| Formula | Space group | Case | Method | Remark | Formation enthalpy [eV] |
|---|---|---|---|---|---|
| γ-GaSe | R3m | neutral Ga vacancy (site 1 of 2), 28-atom cell, Ga-rich | vdW-DF-C09 | doubtful: it includes the strain energy of another functional's geometry | 2.42 |